First-principles data

Compound, Symmetry, System, Method, Tensile surface stress averaged over directions [N/m]
Co4Ga3Ge, P4/mmm, "(001) surface, ending in half a plane of Ge over Co", r2SCAN meta-GGA, 2.6
rock-salt BaO, -, "(100) slab, terminated by BaO over BaO", r2SCAN meta-GGA, 1.4
tetragonal Ag2ZnSiO4, #82, "(110) slab, terminated by half a layer of AgZn over O", r2SCAN meta-GGA, 1.4
α2-Ti3Al, -, "(10-10) slab, terminated by 2 Ti over TiAl", r2SCAN meta-GGA, 1.6
CoPd8, I4/mmm, "(110) surface, ending in 3 Pd over CoPd2", r2SCAN meta-GGA, 1.8
tetragonal Er2RuIn, #123, "(100) slab, terminated by half a layer of Er over RuIn", r2SCAN meta-GGA, 0.7
orthorhombic YPdGa2, #63, "(110) slab, terminated by 2 Ga over Pd", r2SCAN meta-GGA, 0.3
Ce3Tl5, Cmcm, "(111) surface, ending in Ce over Ce and 3 Tl", r2SCAN meta-GGA, 0.9
cubic Sc3InO, #221, "(110) slab, terminated by half a layer of Sc over ScInO", r2SCAN meta-GGA, 0.7
monoclinic Ag2CuP4O12, #15, "(001) slab, terminated by Ag (out of AgPO2) over O, O, P, O, PO2 (out of AgPO2), CuO2 and AgPO2", r2SCAN meta-GGA, 0.0
C26H28CdN4O8, P-1, "(010) surface, ending in H over half a plane of H, CH, C2ON, CH (out of CH2), H (out of CH2), C, C, C, C, H, half a plane of H, CN and H", r2SCAN+rVV10, 0.0
cubic PdAsSe, #198, "(100) slab, terminated by AsSe over Pd", r2SCAN meta-GGA, 2.1
orthorhombic Sr3Zn3In, #63, "(001) slab, terminated by half a layer of SrZn over Sr", r2SCAN meta-GGA, 0.0
hexagonal SrPdP, #194, "(10-10) slab, terminated by half a layer of Sr over PdP", r2SCAN meta-GGA, -0.1
orthorhombic MnTe2, #58, "(110) slab, terminated by Te over Te and 2 Mn", r2SCAN meta-GGA, 1.2
Ba4Bi2O, I4mm, "(110) surface, ending in half a plane of Ba over Ba2Bi2O", r2SCAN+rVV10, 0.3
MnP-type ZrTe, -, "(001) slab, terminated by Te over Zr", r2SCAN meta-GGA, 0.2
monoclinic Bi3InSn2Se8, #12, "(20-1) slab, terminated by half a layer of Bi over Sn", r2SCAN+rVV10, 0.3
orthorhombic Ag2InSnS4, #31, "(110) slab, terminated by InS over S", r2SCAN+rVV10, 0.2
RuZn3, I4/mmm, "(114) surface, ending in RuZn3 over RuZn3", r2SCAN meta-GGA, 3.0
rhombohedral Sc2HfN2, #166, "(01-12) slab, terminated by Sc over N", r2SCAN meta-GGA, 1.4
B2 LuCd, -, "(111) slab, terminated by half a layer of Cd over Lu", r2SCAN meta-GGA, 1.1
rhombohedral Ti3N, #167, "(11-23) slab, terminated by half a layer of N over 2 Ti", r2SCAN meta-GGA, 1.1
hexagonal BaGaGe, #194, "(10-14) slab, terminated by GaGe over GaGe and 4 Ba", r2SCAN meta-GGA, 0.8
tetragonal Y5Pt2Sb, #140, "(110) slab, terminated by half a layer of Y2Sb2 over 2 Y", r2SCAN meta-GGA, 1.1
monoclinic Sr2PtGe, #11, "(103) slab, terminated by Sr0.5Pt0.5Ge0.5 (out of Sr2PtGe) over Sr1.5Pt0.5Ge0.5 (out of Sr2PtGe) and Sr2PtGe", r2SCAN meta-GGA, 0.4
orthorhombic TbPdGa2, #63, "(110) slab, terminated by 2 Ga over Pd", r2SCAN meta-GGA, 0.3
trigonal GeSb4Te4, #164, "(10-10) slab, terminated by half a layer of GeTe2 over Sb2Te", r2SCAN+rVV10, 0.5
monoclinic Er3CoSi3, #12, "(010) slab, terminated by Er3CoSi3 over Er3CoSi3", r2SCAN meta-GGA, 1.4
thoreaulite (SnTa2O6), -, "(001) slab, terminated by O over O and O", r2SCAN meta-GGA, 0.0
FeGe, C2/m, "(31-2) surface, ending in FeGe2 over 2 Fe", r2SCAN meta-GGA, 2.3
CuPt-type PtAg, -, "(10-11) slab, terminated by half a layer of Pt over Ag", r2SCAN meta-GGA, 1.6